DFT results

| Compound | Space group | System | Theory | Remark | Mean transverse strain [%] |
|---|---|---|---|---|---|
| trigonal InGa<sub>3</sub>TeSe<sub>3</sub> | P3m1, No. 156 | +3% [11-20] uniaxial strain | PBE+D3(BJ) | - | -0.735 |
| rhombohedral ZnHgSSe | R3m, No. 160 | -1% [11-20] uniaxial strain | DFT (PBEsol) | - | 0.340 |
| YSc2InN4 | I-4m2 | -2% uniaxial strain along [001] | DFT (PBEsol) | - | 0.539 |
| hexagonal InGaSSe | P-6m2, No. 187 | -3% [0001] uniaxial strain | PBE+D3(BJ) | - | 0.431 |
| rhombohedral Hf<sub>4</sub>CN<sub>3</sub> | R-3m, No. 166 | +2% [0001] uniaxial strain | DFT (PBEsol) | - | -0.521 |
| Na3GdBr6 | R3 | +0.75% uniaxial deformation along [0001] | DFT (PBE) | - | -0.207 |
| Fe2CoNi2 | I4mm | -2.4% uniaxial strain along [001] | DFT (PBEsol) | - | 0.872 |
| hexagonal Pt<sub>2</sub>Si<sub>3</sub> | P6<sub>3</sub>/mmc, No. 194 | +2% [1-100] uniaxial strain | DFT (PBE) | - | -0.803 |
| hexagonal LaNiSnH<sub>2</sub> | P6<sub>3</sub>/mmc, No. 194 | -3% [0001] uniaxial strain | DFT (PBE) | - | 0.638 |
| tetragonal CsCeO<sub>2</sub> | P4/mmm, No. 123 | +1% [001] uniaxial strain | DFT (LDA) | - | -0.098 |
| BaSrHf2O6 | P4/mmm | +2% uniaxial strain along [110] | DFT (PBE) | doubtful: the cells may differ in a second way, such as a distortion that only some of them made, so their differences needn't come from the stated change | -0.519 |
| rhombohedral Hf<sub>2</sub>Zr<sub>2</sub>CN<sub>3</sub> | R3m, No. 160 | +2% [0001] uniaxial strain | DFT (PBEsol) | - | -0.517 |
| Sn3Si | P3m1 | -1.5% uniaxial strain along [0001] | DFT (PBEsol) | - | 0.308 |
| rhombohedral Ta<sub>2</sub>WCo<sub>9</sub> | R3m, No. 160 | -0.75% [11-20] uniaxial strain | DFT (PBEsol) | - | 0.203 |
| rhombohedral PdAu | R-3m, No. 166 | -1.2% [1-100] uniaxial strain | DFT (PBE) | - | 0.480 |
| tetragonal Ba<sub>3</sub>TaTi<sub>2</sub>O<sub>9</sub> | P4/mmm, No. 123 | +2% [110] uniaxial strain | DFT (PBE) | - | -0.504 |
| beta-tin | - | -1.6% [110] uniaxial strain | DFT (PBE) | - | 0.485 |
| hexagonal LaCrGe<sub>3</sub> | P6<sub>3</sub>/mmc, No. 194 | +1.5% [11-20] uniaxial strain | DFT (PBE) | - | -0.320 |
| tetragonal Sr<sub>2</sub>HfMnO<sub>6</sub> | P4/mmm, No. 123 | -3% [001] uniaxial strain | DFT (PBE) | not the ground state | 0.642 |
| tetragonal PdAu<sub>3</sub> | I4/mmm, No. 139 | -1.5% [001] uniaxial strain | DFT (r2SCAN) | - | 0.734 |
| tetragonal Mn<sub>3</sub>PtO | P-4m2, No. 115 | +0.8% [110] uniaxial strain | DFT (r2SCAN) | - | -0.226 |
| hexagonal Ni<sub>6</sub>BSi<sub>2</sub> | P-62m, No. 189 | +1.6% [0001] uniaxial strain | DFT (PBEsol) | - | -0.620 |
| tetragonal BiO<sub>2</sub> (bismuth dioxide) | P4<sub>2</sub>/mnm, No. 136 | +1.2% [001] uniaxial strain | DFT (r2SCAN) | - | -0.466 |
| rutile germanium dioxide | P4<sub>2</sub>/mnm, No. 136 | -1.5% [001] uniaxial strain | DFT (PBE) | - | 0.576 |
| rhombohedral Zn<sub>5</sub>SSe<sub>2</sub>Te<sub>2</sub> | R3m, No. 160 | +2.4% [11-20] uniaxial strain | DFT (PBE) | - | -0.665 |
| GdAlO3 | R-3c | +1% uniaxial strain along [1-100] | DFT (PBE) | doubtful: the cells may differ in a second way, such as a distortion that only some of them made, so their differences needn't come from the stated change | -0.138 |
| Ti9Nb | P-6m2 | +3% uniaxial strain along [0001] | DFT (r2SCAN) | - | -0.812 |
| rhombohedral PbSc<sub>2</sub>B<sub>2</sub>O<sub>7</sub> | R32, No. 155 | -2% [0001] uniaxial strain | DFT (r2SCAN) | - | 0.702 |
| 4H-silicon carbide | - | -2% [11-20] uniaxial strain | DFT (PBEsol) | - | 0.304 |
| tetragonal Pt<sub>6</sub>ZnSn | P4/mmm, No. 123 | +1.2% [001] uniaxial strain | DFT (PBE) | - | -0.429 |
| rhombohedral LuFeCrO<sub>4</sub> | R3m, No. 160 | +2.4% [0001] uniaxial strain | DFT (PBE) | - | -0.666 |
| rhombohedral InGaNAs | R3m, No. 160 | -2% [0001] uniaxial strain | DFT (PBE) | - | 0.450 |